DFT results

InGaZnO4 (amorphous, quench rate = 3 K/ps), O atom (bonded to 2 In and 2 Zn at 1.97 to 2.17 Å), quenched structure 7, no defects by LAK on r2SCAN geometries (remark: such values missed their lab check; a learned potential made the glass) => quadrupole coupling C_Q of ¹⁷O 1.65 MHz
OH-terminated SiO2(101) (α-cristobalite, single silanols, 4.9 OH nm⁻²), etch step (*NH)(*O)2SiF + HF(g) + HF(g) → (*NH)(*O)SiF2 + *OH + HF(g) (HF breaking the Si-O back bond, with a second HF as the proton's relay; NH in place of one of the site's O neighbours), simulation cell of 1.63 nm² by HSE06-D3(BJ)//r2SCAN+rVV10 with a ωB97M-V cluster correction (remark: r2SCAN+rVV10 missed its lab check on barriers; a higher saddle may lie on the way) => activation barrier (from the adsorbed state) 1.57 eV, transition-state energy (relative to the separated reactants) 0.37 eV, reverse barrier (from the adsorbed products) 0.64 eV